First-principles data

TaW2N3 [R32], Bi substituting for Ta, under +2% of biaxial strain in the (0001) plane, 1 in 4; rev-vdW-DF2 (remark: doubtful: it includes the strain energy of another functional's geometry); substitution energy 6.10 eV
SiGe [P63mc], In substituting for Si (site 2 of 2), 1 in 16; r2SCAN; substitution energy 0.95 eV
Mg3CTe [Pm-3m], Bi substituting for Te, 1 in 8; PBEsol; substitution energy 1.56 eV
Pt3CuAl8 [Cmmm], Pb substituting for Al (next to 4 Pt), 1 in 16; PBE (remark: doubtful: it includes the strain energy of another functional's geometry); substitution energy 2.21 eV
bcc iron [Im-3m], Ag(Fe), 1 in every 32 substituted; PBEsol; substitution energy 1.96 eV
Rb2SbCl6 [Fm-3m], S(Cl), 1 in every 24 substituted; PBEsol; substitution energy 1.66 eV
CuMgP [Pnma], Pb(Cu), 1 in every 8 substituted; PET-OMat-S (machine-learned potential); substitution energy 3.19 eV
ScAlTa2O8 [Imm2], F substituting for O (site 1 of 4), 1 in 24; SevenNet-0+D3(BJ) (machine-learned potential); substitution energy -0.25 eV
AlGaO3 [R3c], Pb(Al), 1 in every 8 substituted; PBE; substitution energy 7.91 eV
NbTa2N3 [P-6], C(N), 1 in every 18 substituted; r2SCAN (remark: doubtful: it includes the strain energy of another functional's geometry); substitution energy 1.49 eV
SnGeSi14 [P-42m], Ga(Si) (site 1 of 5), 1 in every 28 substituted; r2SCAN (remark: doubtful: it includes the strain energy of another functional's geometry); substitution energy 0.54 eV
tetragonal zirconium dioxide, F(O), 1 in every 16 substituted; vdW-DF2 (remark: doubtful: it includes the strain energy of another functional's geometry); substitution energy 1.43 eV
chalcopyrite ZnGeAs2 [I-42d], Se substituting for As, 1 in 16; PBE (remark: doubtful); substitution energy 0.09 eV
α-Ga4GeO8 [C2/m], Sn(Ga) (6-fold site), 1 in every 8 substituted; PBEsol; substitution energy 2.07 eV
Al2InBSb4 [R3m], Si(B), 1 in every 4 substituted; r2SCAN; substitution energy -1.21 eV
AlGaInP3 [P3m1], Zn(Al) (site 1 of 2), 1 in every 6 substituted; LDA; substitution energy 1.29 eV